Computed values

formula	symmetry	system	method	remark	result	observed
orthorhombic ordered In0.5Ga0.5As0.25P0.75	Fmm2	-	GGA-PBEsol	-	mean distance from P to its 4 nearest neighbours 2.457 Å	-
monoclinic NbVO5	Cm	(010) facet, thickness t = 9.2 Å	r2SCAN+rVV10	-	calculated band gap 2.05 eV	-
Bi-I	-	(0001) facet, thickness t = 15.5 Å	GGA-PBE	-	calculated band gap 0.00 eV	bulk Bi (R-3m): smallest direct gap 0.01 eV (0 K, L-point gap of a semimetal, indirect band overlap)
orthorhombic YRe2GeC	Cmcm	-	PET-MAD-S 1.6 (machine-learned potential)	-	volume 15.9 Å³/atom	-
orthorhombic ordered K0.5Na0.5Bi4O6I	Immm	-	r2SCAN meta-GGA	doubtful: the cell and its end members may not have kept one structure	energy of mixing from KBi4O6I and NaBi4O6I in the P6/mmm structure 0.048 meV/atom	-
wurtzite CuCl	P63mc	(11-20) surface, 5.6 Å film	HSE06 hybrid DFT	-	calculated band gap 3.70 eV	bulk CuCl (zincblende, F-43m): band gap 3.4 eV
cubic ordered BaZr0.5Ti0.5O3	Fm-3m	-	GGA-PBE	doubtful	static permittivity 269.1	-
tetragonal ordered Sn0.5Ge0.5Se2	I-4	Al_Sn, 12.5% Al substitution	GGA-PBEsol	-	lattice constant a 5.753 Å; lattice constant c 10.10 Å; mean distance from the doped site to its 4 nearest neighbours 2.407 Å; change in volume per atom -2.132 %	-
trigonal TiSn2Se6	P-3m1	In_Sn, 1 of 8 replaced	PBE+D3(BJ)	-	largest spin moment on one atom 0.051 μB	-
Al4B4N7As	Pm	-	DFT-LDA	-	density of states within about 0.4 eV of the Fermi level 0.056 states/eV per atom	-
trigonal CaH2O2	P-3m1	sheet, 4-layer-thick film	HSE06@PBE	-	ionization energy 6.20 eV	-
orthorhombic ZnSiO3	Imm2	N_O (site 3 of 4), 1 of 30 replaced	BLYP	doubtful: it includes the strain energy of another functional's geometry	substitution energy 4.07 eV	-
orthorhombic ordered Hf0.5Ti0.5O2	Pmc21	-	GGA-PBEsol	-	lattice constant a 3.849 Å; lattice constant b 9.296 Å; lattice constant c 6.130 Å; density 4.396 g/cm³; mean distance to the nearest neighbour 1.891 Å; shortest distance between two atoms 1.788 Å	Hf0.5Ti0.5O2 (Pbcn): density 7.21 g/cm³
orthorhombic HfZrAu3In3	Fmm2	-	PET-MAD-S 1.6 (machine-learned potential)	-	energy of formation -0.35 eV/atom	-
cubic Laves phase YAl2	-	Lu_Y, 1 of 8 replaced	rev-vdW-DF2	doubtful	density of states within about 0.4 eV of the Fermi level 0.496 states/eV per atom	-
tetragonal Li2Be2GeS	P4mm	Vac_S^{0}, relative to the pure elements, supercell of 24 atoms	GGA-PBE	-	defect formation energy 3.08 eV	-
Zn2SSe	P-4m2	Mn substituting for Zn, 25% Mn	GGA-PBEsol	-	lattice constant a 3.908 Å; lattice constant c 5.520 Å; mean distance from the doped site to its 4 nearest neighbours 2.426 Å; change in volume per atom 1.800 %	-
CsCl-type SiCo	Pm-3m	(110) facet, thickness t = 13.8 Å	r2SCAN meta-GGA	-	density of states within about 0.2 eV of the Fermi level 0.229 states/eV per atom; spin polarisation near the Fermi level 14.39 %; largest spin moment on one atom 0.951 μB	-
tetragonal TiNbCN	P4/mmm	Vac_N^{0}, relative to the pure elements, supercell of 32 atoms	r2SCAN meta-GGA	doubtful	defect formation energy 2.87 eV	-
tetragonal Ta2V3CN4	I4/mmm	(110) facet, thickness t = 4.2 Å	GGA-PBE	-	density of states within about 0.2 eV of the Fermi level 0.725 states/eV per atom	-
trigonal B3N2P	P3m1	-	r2SCAN meta-GGA	-	density of states within about 0.2 eV of the Fermi level 0.047 states/eV per atom	-
monoclinic BiSbSeTe2	Cm	-	LAK	doubtful: it includes the strain energy of another functional's geometry	energy of formation -0.15 eV/atom	-
rhombohedral MgSnAs2	R3m	(11-20) facet, thickness t = 8.6 Å	r2SCAN meta-GGA	-	calculated band gap 0.84 eV	-
FeB-type TiSi	Pnma	(001) surface, 9.9 Å film	r2SCAN meta-GGA	doubtful: it includes the strain energy of another functional's geometry	surface energy 2.58 J/m2	-
trigonal ordered Si0.5Ge0.5	P3m1	Ge_Si^{0} (site 1 of 6), periodic cell with 48 atoms	DFT-LDA	-	calculated gap between filled and empty levels 0.162 eV	-
cubic YLu3Ni4Sb4	P-43m	-	GGA-PBEsol	doubtful: the gap is so narrow that the bands may be inverted	mean electron mass 0.71 m_e	-
C49-TiSi2	-	(001) facet, thickness t = 3.5 Å	DFT-LDA	-	density of states within about 0.2 eV of the Fermi level 0.723 states/eV per atom	-
hexagonal NbSiC2	P63mc	Vac_Nb^{0}, periodic cell with 32 atoms	optB88-vdW	-	density of states within about 0.4 eV of the Fermi level 0.322 states/eV per atom	-
rutile SnO2	P42/mnm	(110) facet, thickness t = 6.8 Å	RPBE	doubtful: it includes the strain energy of another functional's geometry	surface energy 0.64 J/m2	-
tetragonal CaMnSi	P4/nmm	(100) facet, thickness t = 3.9 Å	DFT-LDA	doubtful: it includes the strain energy of another functional's geometry	surface energy 1.50 J/m2	-
Li3As	P6/mmm	(11-20) surface, 4.5 Å film	GGA-PBE	-	ionization energy 3.38 eV	-
rhombohedral Fe2O3	R-3c	(0001) facet, thickness t = 8.9 Å	rigid-ion Morse (force field)	-	surface energy 3.66 J/m2	Fe2O3 (R-3c): mean surface energy 1.35 J/m² (300 K)